## C₂₆H₂₄Cl₆N₂O₂Pt in P-1, #2
r2SCAN+rVV10 results
conduction-band effective mass: 3.70 mₑ

## AcInTe2 in R-3m
r2SCAN+rVV10 results
conduction-band effective mass: 0.52 mₑ

## GaAsO₄ (gallium(III) arsenate) in I-4, #82
r²SCAN results
conduction-band effective mass: 0.51 mₑ

## TlAlF₄ (thallium tetrafluoroaluminate) in P4/mmm, #123
r²SCAN results
conduction-band effective mass: 0.56 mₑ

## Ba₂LaTaO₆ in P2₁/c, #14
r²SCAN results
conduction-band effective mass: 0.83 mₑ

## CeCrN₂H in P4/mmm, #123
r²SCAN results
conduction-band effective mass: 0.78 mₑ

## RuBr₃Cl in Cmcm, #63
r2SCAN+rVV10 results
conduction-band effective mass: 5.00 mₑ

## YO(NO3) in Aem2
r2SCAN+rVV10 results
conduction-band effective mass: 4.10 mₑ

## HfSe₃ (hafnium triselenide) in P2₁/m, #11
r2SCAN+rVV10 results
conduction-band effective mass: 0.39 mₑ

## Zn₂GaV₃O₈ in R-3, #148
r2SCAN+U results
conduction-band effective mass: 20.00 mₑ

## Tl₂NpGeSe₄ in P2/m, #10
r2SCAN+rVV10 results
conduction-band effective mass: 5.90 mₑ

## TiTa2O6 in P42/mnm
r2SCAN+U results
conduction-band effective mass: 2.50 mₑ

## MgZn₃W₄O₁₆ in P2, #3
r²SCAN results
conduction-band effective mass: 1.80 mₑ

## RbKGeSeS₂ in C2/m, #12
r2SCAN+rVV10 results
conduction-band effective mass: 0.99 mₑ

## LiNpCl₆ in C2/m, #12
r2SCAN+rVV10 results
conduction-band effective mass: 16.00 mₑ

## TlV₂(P₂O₇)₂ in P-1, #2
r2SCAN+U results
conduction-band effective mass: 4.50 mₑ

## Na₃GaBr₄ in Cmmm, #65
r2SCAN+rVV10 results
conduction-band effective mass: 0.58 mₑ

## CdGa2Cl8 in C2/m
r2SCAN+rVV10 results
conduction-band effective mass: 0.56 mₑ

## Sr3P2O2S6 in P-3m1
r²SCAN results
conduction-band effective mass: 0.54 mₑ

## Cs₂Ac₂PaS₆ in C2/m, #12
r2SCAN+rVV10 results
conduction-band effective mass: 2.60 mₑ

## C₁₆H₁₂N₂NiO₅ in P-1, #2
r2SCAN+rVV10 results
conduction-band effective mass: 5.60 mₑ

## MgSe₂ in C2/m, #12
r2SCAN+rVV10 results
conduction-band effective mass: 0.11 mₑ

## LiTl₂SbSe₄ in I-4, #82
r2SCAN+rVV10 results
conduction-band effective mass: 0.75 mₑ

## Ba₃In₂(HPO₃)₆ in R-3, #148
r²SCAN results
conduction-band effective mass: 1.00 mₑ